[HSE06] orthorhombic Ba₂SeTe [Pmmn], (100) slab, thickness t = 11.9 Å: surface energy per unit area = 0.6 J/m2
[HSE06] LaAu10Ag2 [P-1]: density of states N(E) averaged over approximately E_F ± 0.4 eV = 0.251 states/eV per atom
[MACE-MPA-0 (machine-learned potential)] hexagonal potassium strontium antimonide (KSrSb) [P6₃/mmc]: ΔH_f = -0.8 eV atom⁻¹
[MACE-MPA-0 (machine-learned potential)] orthorhombic Ti₃Sn, (010) slab, thickness t = 15.6 Å: surface energy per unit area = 1.4 J/m2
[PBEsol] orthorhombic copper indium hafnium selenide (CuInHfSe₄) [Imma], Mn_{Cu}, substitution level 1/4 (remark: doubtful: the moment doesn't fit the electron count, so bands are partly filled on this k-mesh): net spin magnetisation per cell = 4.905 Bohr magnetons, maximum local spin moment = 3.974 Bohr magnetons
[r²SCAN] monoclinic Cd₂Ga₈Sb₈TeS [Pm]: ΔH_f = -0.3 eV atom⁻¹
[MGGAC] orthorhombic silver gallium sulfide (AgGaS₂) [Pmn2₁], (100) slab, thickness t = 7.8 Å: CBM depth below vacuum = 3.9 eV
[PET-MAD-S 1.6 (machine-learned potential)] tetragonal magnesium beryllium lead arsenide (MgBePb₂As₄) [I4̄]: C44 = 34.51 GPa, Γ-point frequency of the computational cell's topmost phonon branch = 485.3 1/cm, polycrystalline Poisson's ratio ν (Hill average) = 0.289, longitudinal sound speed in the polycrystalline material = 3.841 km/s, polycrystalline transverse sound velocity = 2.092 km/s, θ_D from the mean sound velocity = 233.9 K
[r2SCAN0] β-MgMoO₄, Cr_{Mg} (site 1 of 2), substitution level 1/4: theoretical E_gap (HOMO-LUMO) = 2.946 eV, net spin magnetisation per cell = 4 Bohr magnetons, maximum local spin moment = 3.321 Bohr magnetons
[PET-OMat-S (machine-learned potential)] trigonal intermetallic MgLaNi₂Ga₂ [P3̄m1], (112̄0) slab, thickness t = 6.3 Å: surface energy per unit area = 1.1 J/m2
[r²SCAN] trigonal Mo₃RuC₂N₂ [P3̄m1], Sn_{Mo} (next to 3 C and 3 N), substitution level 1/12: density of states N(E) averaged over approximately E_F ± 0.4 eV = 0.563 states/eV per atom
[LDA] trigonal cesium silver zirconium fluoride (CsAgZrF₆) [P312], neutral Vac_{F}, relative to the pure elements, supercell of 54 atoms (remark: doubtful: it includes the strain energy of another functional's geometry): E_f = 6.0 eV
[HSE06] Pt7Cu [Fm-3m], Sn substituting for Cu, 1 in 4 (remark: doubtful): density of states N(E) averaged over approximately E_F ± 0.4 eV = 0.834 states/eV per atom
[HSE06] orthorhombic Cu₂SiS₃ [Fdd2]: lattice parameter a = 7.444 Å, b = 22.46 Å, unit cell dimension c = 10.25 Å
[mBEEF] TaCrAlC [P63mc], (10-10) surface, 12.9 Å film: theoretical E_g = 0.0 eV
[r²SCAN] CsH2N [P1], neutral H interstitial, 52-atom cell: maximum atomic displacement in the host lattice = 2.632 Å
[PBEsol] orthorhombic sodium cadmium arsenide (NaCdAs) [Pnma], (001) slab, thickness t = 4.0 Å: surface energy per unit area = 0.5 J/m2
[r²SCAN] CsCl-type IrAl, vanadium on the iridium site, substitution level 1/16: lattice parameter a = 2.997 Å, average distance from the dopant site to its 8 nearest neighbors = 2.613 Å, atomic volume change ΔΩ/Ω_0 = 0.377 %
[HSE06] Mg4In5Ga [P-1], neutral In-on-Mg antisite (next to 1 Ga, 8 In and 3 Mg), 30-atom cell, from the pure elements (remark: doubtful: it includes the strain energy of another functional's geometry): E_f = 0.3 eV
[LDA] Pt2ZnGe2 [P-3m1], (10-10) surface, 11.2 Å film (remark: doubtful: it includes the strain energy of another functional's geometry): surface energy per unit area = 1.6 J/m2
[MGGAC] orthorhombic yttrium scandium antimonide (YScSb₂) [Pmmn], (001) slab, thickness t = 8.4 Å: valence band maximum below the vacuum level = 4.1 eV
[r2SCAN+SOC] cubic gold zinc germanide (AuZnGe) [F4̄3m], (110) slab, thickness t = 8.6 Å (remark: doubtful: it includes the strain energy of another functional's geometry): surface energy per unit area = 0.9 J/m2
[r2SCAN+D3(BJ)-ATM] tetragonal lithium strontium phosphide (LiSrP) [P4/nmm], neutral Vac_{Sr}, relative to the pure elements, supercell of 24 atoms: E_f = 4.3 eV
[HISS+SOC] orthorhombic intermetallic La₅FeAg₂ [Pbam], (010) slab, thickness t = 12.2 Å: electron work function = 3.1 eV